Compound & Space group & System & Theory & Result & experiment \\
\hline
spinel V2AlO4 & Fd-3m & (110) surface plane & r²SCAN & E_vac − EF 4.4 eV & - \\
trigonal InGeTe3 & P-31m & - & optB86b-vdW & total magnetic moment per atom 0.0 μB/atom & - \\
scheelite sodium rhenate(VII) & - & - & HSE06 & E_f -1.8 eV atom⁻¹ & formation enthalpy -1042 kJ/mol (298.15 K) \\
chalcopyrite CuInS2 & I-42d & - & HSE06 & calculated bandgap 1.3 eV & band gap 1.5 eV (tetragonal, direct) \\